DFT results

formula	system	method	remark	result
amorphous InGaZnO4	O atom (bonded to 2 In, 1 Ga and 1 Zn; 2.90 Å from the defect) at an O vacancy (charge +2; the missing O was bonded to 2 Ga and 1 Zn; nearest metals Zn at 1.9 Å, Ga at 2.1 Å, Ga at 2.7 Å, In at 3.6 Å and Ga at 3.8 Å)	DFT (r2SCAN)	such values missed their lab check; a learned potential made the glass; includes a lasting rearrangement of the glass	quadrupole coupling C_Q of ¹⁷O 3.27 MHz; field-gradient asymmetry η 0.46
non-crystalline In2O3	O atom (bonded to 4 In; 3.52 Å from the defect) at interstitial H (charge +1; as a hydroxyl; nearest metals In at 2.5 Å, In at 2.6 Å, In at 2.9 Å, In at 3.1 Å and In at 3.3 Å)	HSE06 on r²SCAN geometries	such values missed their lab check; a learned potential made the glass; the structure isn't a minimum in HSE06	quadrupole coupling C_Q of ¹⁷O 4.27 MHz